| formula | space group | system | functional | strain perpendicular to the (0001) plane [%] |
|---|---|---|---|---|
| Zn2SSe | P3m1 | -3.6% (0001) biaxial strain | PBEsol | 2.394 |